First-principles data

r2SCAN+rVV10 gives HNMe2 adsorbed on α-quartz SiO2(0001) with 9.7 geminal silanols per nm² (coverage 0.70 per nm², intact) a shortest adsorbate–surface N–H distance of 1.18 angstrom, a N-H(ads)···O hydrogen bond length (shortest, H···O) of 1.31 angstrom, a largest change in carbon-nitrogen bond length on adsorption of 0.019 angstrom, a largest change in nitrogen-hydrogen bond length on adsorption of 0.015 angstrom and a largest change in carbon-hydrogen bond length on adsorption of -0.012 angstrom.